1. 4H-SiC, iridium incorporated on the silicon sublattice, 4H polytype, charge -1, spin 1, on the hexagonal site of Si, about Cs symmetry, nucleus: C with 4 Si at 1.87 to 1.89 Å, 4.77 Å from the atom with the most spin, mean of 2 alike: r2SCAN on HSE06 geometries (remark: the ground state is unsure; in a test radical the isotropic part was over 25% off the all-electron value) A_iso(¹³C) 12.6 MHz, ¹³C anisotropic hyperfine parameter b (A∥ = a + 2b) 0.90 MHz